First-principles data

PET-OMat-S+D3(BJ) (machine-learned potential) run on monoclinic Ti2Sn3S4Se6 in Cm finished: GH = 21.18 GPa, VRH Young's modulus = 53.40 GPa, Poisson's ratio from the Hill-averaged bulk and shear moduli = 0.261
MACE-MPA-0+D3(BJ) (machine-learned potential) run on Sr8S2TeSe5 in Immm finished: GH = 29.93 GPa, VRH Young's modulus = 73.64 GPa, highest zone-center phonon frequency of the computed cell = 195.0 cm^-1, ΔH_mix relative to Sr4SSe3 (Cmmm) and Sr4STe3 (Cmmm) = 6.133 meV per atom, Poisson's ratio from the Hill-averaged bulk and shear moduli = 0.230, longitudinal sound velocity vl (polycrystalline) = 4.380 km s⁻¹
PET-OMat-S (machine-learned potential) run on tetragonal Fe5Ir in P4/mmm finished: GH = 84.64 GPa, VRH Young's modulus = 213.8 GPa, c11 = 227.2 GPa, c12 = 95.32 GPa, c13 = 119.6 GPa, c33 = 230.1 GPa
r²SCAN+rVV10 run on PbI2 in Cmc21 finished: GH = 6.83 GPa, VRH Young's modulus = 17.68 GPa, Poisson's ratio from the Hill-averaged bulk and shear moduli = 0.293 [observed: PbI2 (CdI2 type, P-3m1): shear modulus = 6.59 GPa (298 K, Hill average from single-crystal constants, Brillouin scattering), Poisson's ratio = 0.313 (298 K, Hill average of single-crystal elastic constants, Brillouin scattering)]
PET-OMAD-S (machine-learned potential) run on Ag3GaAl2 in Pmmn finished: GH = 36.51 GPa, VRH Young's modulus = 97.17 GPa, Poisson's ratio from the Hill-averaged bulk and shear moduli = 0.331, longitudinal sound velocity vl (polycrystalline) = 4.342 km s⁻¹, polycrystalline transverse sound velocity = 2.183 km s⁻¹, elastic Debye temperature θD = 288.3 K
PET-MAD-S 1.6 (machine-learned potential) run on trigonal TaMo2N3 in P-31m finished: GH = 169.2 GPa, VRH Young's modulus = 423.7 GPa, c11 = 435.1 GPa, c12 = 183.2 GPa, c13 = 196.8 GPa, c33 = 557.0 GPa
rVV10 run on AlBiSe in P21/m finished: GH = 10.80 GPa, VRH Young's modulus = 27.51 GPa, Poisson's ratio from the Hill-averaged bulk and shear moduli = 0.274
DFT-r2SCAN run on triclinic Rb2Bi2O5 in P1 (remark: doubtful: a reported test of magnetic order or of stability may not show what is said of it) finished: GH = 14.80 GPa, VRH Young's modulus = 37.78 GPa
EAM (force field) run on orthorhombic Fe3Pd5 in Cmmm finished: GH = 56.95 GPa, VRH Young's modulus = 155.2 GPa, Poisson's ratio from the Hill-averaged bulk and shear moduli = 0.362, longitudinal sound velocity vl (polycrystalline) = 4.983 km s⁻¹, polycrystalline transverse sound velocity = 2.316 km s⁻¹, elastic Debye temperature θD = 324.7 K
MACE-MPA-0 (machine-learned potential) run on orthorhombic BaAl2Se2Te2 in Cccm finished: GH = 10.04 GPa, VRH Young's modulus = 26.36 GPa, Poisson's ratio from the Hill-averaged bulk and shear moduli = 0.312, longitudinal sound velocity vl (polycrystalline) = 2.954 km s⁻¹, polycrystalline transverse sound velocity = 1.543 km s⁻¹, elastic Debye temperature θD = 158.6 K
DFT-PBEsol run on rhombohedral Ba2In3GaO8 in R-3m finished: GH = 24.91 GPa, VRH Young's modulus = 69.87 GPa, Poisson's ratio from the Hill-averaged bulk and shear moduli = 0.403, longitudinal sound velocity vl (polycrystalline) = 4.903 km s⁻¹, polycrystalline transverse sound velocity = 1.980 km s⁻¹, elastic Debye temperature θD = 269.2 K
PET-OMAD-S+D3(BJ) (machine-learned potential) run on orthorhombic BaSrAl4S4Se4 in C222 finished: GH = 22.94 GPa, VRH Young's modulus = 57.52 GPa, highest zone-center phonon frequency of the computed cell = 479.6 cm^-1, ΔH_mix relative to BaAl2S2Se2 (Cccm) and SrAl2S2Se2 (Cccm) = 3.141 meV per atom, Poisson's ratio from the Hill-averaged bulk and shear moduli = 0.254, longitudinal sound velocity vl (polycrystalline) = 4.288 km s⁻¹
SevenNet-0 (machine-learned potential) run on monoclinic Ba2CaLa3Ge3Sn3 in C2 finished: GH = 12.09 GPa, VRH Young's modulus = 32.82 GPa, highest zone-center phonon frequency of the computed cell = 131.6 cm^-1, ΔH_mix relative to CaLaGeSn (Amm2) and BaLaGeSn (Amm2) = 10.14 meV per atom, Poisson's ratio from the Hill-averaged bulk and shear moduli = 0.357, longitudinal sound velocity vl (polycrystalline) = 3.106 km s⁻¹
SevenNet-l3i5 (machine-learned potential) run on Ba7Sb4O in C2/m finished: GH = 7.57 GPa, VRH Young's modulus = 19.87 GPa, Poisson's ratio from the Hill-averaged bulk and shear moduli = 0.312, longitudinal sound velocity vl (polycrystalline) = 2.468 km s⁻¹, polycrystalline transverse sound velocity = 1.291 km s⁻¹, elastic Debye temperature θD = 121.2 K
MACE-MPA-0 (machine-learned potential) run on orthorhombic CrIr5 in Cmmm finished: GH = 219.5 GPa, VRH Young's modulus = 551.9 GPa, Poisson's ratio from the Hill-averaged bulk and shear moduli = 0.257, longitudinal sound velocity vl (polycrystalline) = 5.820 km s⁻¹, polycrystalline transverse sound velocity = 3.329 km s⁻¹, elastic Debye temperature θD = 455.2 K
PET-OMAD-S (machine-learned potential) run on orthorhombic Sr4Al3Ga3 in Amm2 finished: GH = 23.25 GPa, VRH Young's modulus = 56.93 GPa, highest zone-center phonon frequency of the computed cell = 295.9 cm^-1, Poisson's ratio from the Hill-averaged bulk and shear moduli = 0.225, longitudinal sound velocity vl (polycrystalline) = 4.148 km s⁻¹, polycrystalline transverse sound velocity = 2.472 km s⁻¹
SevenNet-0 (machine-learned potential) run on orthorhombic WPd4Au in Pmmm finished: GH = 49.20 GPa, VRH Young's modulus = 135.5 GPa, Poisson's ratio from the Hill-averaged bulk and shear moduli = 0.377, longitudinal sound velocity vl (polycrystalline) = 4.200 km s⁻¹, polycrystalline transverse sound velocity = 1.866 km s⁻¹, elastic Debye temperature θD = 249.9 K
PET-OMAD-S (machine-learned potential) run on Ba3Mg4La in P4/mmm finished: GH = 10.61 GPa, VRH Young's modulus = 27.04 GPa, c11 = 24.23 GPa, c12 = 17.37 GPa, c13 = 16.40 GPa, c33 = 31.39 GPa
PET-MAD-S 1.6 (machine-learned potential) run on monoclinic InHf3Zr2N4 in Cm finished: GH = 83.47 GPa, VRH Young's modulus = 215.5 GPa, highest zone-center phonon frequency of the computed cell = 755.9 cm^-1, ΔH_mix relative to InHf5N4 (C2/m) and InZr5N4 (C2/m) = -8.115 meV per atom, Poisson's ratio from the Hill-averaged bulk and shear moduli = 0.291, longitudinal sound velocity vl (polycrystalline) = 5.282 km s⁻¹
SevenNet-l3i5+D3(BJ) (machine-learned potential) run on Ga2Al2NP3 in P3m1 finished: GH = 32.04 GPa, VRH Young's modulus = 86.06 GPa, c11 = 125.2 GPa, c12 = 81.87 GPa, c13 = 54.76 GPa, c33 = 195.1 GPa
MACE-MPA-0 (machine-learned potential) run on Ga2Al3BSb4As2 in Cm finished: GH = 25.62 GPa, VRH Young's modulus = 66.85 GPa, highest zone-center phonon frequency of the computed cell = 406.1 cm^-1, ΔH_mix relative to Ga2Al3BAs6 (Cm) and Ga2Al3BSb6 (Cm) = 24.04 meV per atom, Poisson's ratio from the Hill-averaged bulk and shear moduli = 0.304, Vickers hardness (empirical model) = 3.869 GPa
MACE-MPA-0 (machine-learned potential) run on tetragonal TaV2Co5 in I4/mmm finished: GH = 71.31 GPa, VRH Young's modulus = 190.1 GPa, c11 = 235.6 GPa, c12 = 158.9 GPa, c13 = 165.0 GPa, c33 = 264.6 GPa
SevenNet-0 (machine-learned potential) run on orthorhombic NbC in Amm2 finished: GH = 111.6 GPa, VRH Young's modulus = 290.6 GPa, c11 = 367.3 GPa, c12 = 123.5 GPa, c13 = 177.1 GPa, c33 = 593.4 GPa [observed: NbC (B1, Fm-3m): shear modulus = 188 GPa (300 K); NbC (Fm-3m): Young's modulus = 580 GPa]
DFT-PBEsol run on orthorhombic KTlSe3 in Cmc2_1 finished: GH = 9.44 GPa, VRH Young's modulus = 24.95 GPa, Poisson's ratio from the Hill-averaged bulk and shear moduli = 0.322, longitudinal sound velocity vl (polycrystalline) = 2.518 km s⁻¹, polycrystalline transverse sound velocity = 1.290 km s⁻¹
DFT-PBEsol run on orthorhombic Ag2GeSTe2 in Cmc2_1 finished: GH = 13.67 GPa, VRH Young's modulus = 37.63 GPa, Poisson's ratio from the Hill-averaged bulk and shear moduli = 0.377, longitudinal sound velocity vl (polycrystalline) = 3.419 km s⁻¹, polycrystalline transverse sound velocity = 1.521 km s⁻¹, elastic Debye temperature θD = 170.4 K
PET-OMat-S (machine-learned potential) run on CsRb2Au3As2 in R-3m finished: GH = 4.84 GPa, VRH Young's modulus = 13.26 GPa, c11 = 21.62 GPa, c12 = 9.52 GPa, c13 = 14.90 GPa, c33 = 42.18 GPa
EAM (force field) run on monoclinic Fe3Co8NiPd in Cm finished: GH = 50.01 GPa, VRH Young's modulus = 135.9 GPa, highest zone-center phonon frequency of the computed cell = 289.0 cm^-1, ΔH_mix relative to Fe3Co8Ni2 (C2/m) and Fe3Co8Pd2 (C2/m) = 1.701 meV per atom, Poisson's ratio from the Hill-averaged bulk and shear moduli = 0.359, longitudinal sound velocity vl (polycrystalline) = 5.059 km s⁻¹
PET-OMat-S (machine-learned potential) run on tetragonal LaFeSi3 in I4mm finished: GH = 63.32 GPa, VRH Young's modulus = 159.3 GPa, c11 = 189.9 GPa, c12 = 63.04 GPa, c13 = 68.51 GPa, c33 = 208.0 GPa
MACE-MPA-0 (machine-learned potential) run on monoclinic In6AlGa3P2As8 in C2 finished: GH = 25.46 GPa, VRH Young's modulus = 66.73 GPa, highest zone-center phonon frequency of the computed cell = 323.8 cm^-1, ΔH_mix relative to In3Al2PAs4 (Imm2) and In3Ga2PAs4 (Imm2) = 2.419 meV per atom, Poisson's ratio from the Hill-averaged bulk and shear moduli = 0.310, Vickers hardness (empirical model) = 3.845 GPa
PET-MAD-S 1.6 (machine-learned potential) run on Zr2BTe in P63/mmc finished: GH = 84.75 GPa, VRH Young's modulus = 203.7 GPa, c11 = 205.9 GPa, c12 = 50.88 GPa, c13 = 71.78 GPa, c33 = 228.7 GPa
DFT-PBEsol run on Li2ZnSiSe2Te2 in C2 finished: GH = 14.02 GPa, VRH Young's modulus = 37.22 GPa, Poisson's ratio from the Hill-averaged bulk and shear moduli = 0.328, longitudinal sound velocity vl (polycrystalline) = 3.547 km s⁻¹, polycrystalline transverse sound velocity = 1.796 km s⁻¹, elastic Debye temperature θD = 205.4 K
PET-OMat-S (machine-learned potential) run on orthorhombic NbPtGe in Pnma finished: GH = 66.94 GPa, VRH Young's modulus = 180.4 GPa, Poisson's ratio from the Hill-averaged bulk and shear moduli = 0.347, longitudinal sound velocity vl (polycrystalline) = 4.834 km s⁻¹, polycrystalline transverse sound velocity = 2.338 km s⁻¹, elastic Debye temperature θD = 308.6 K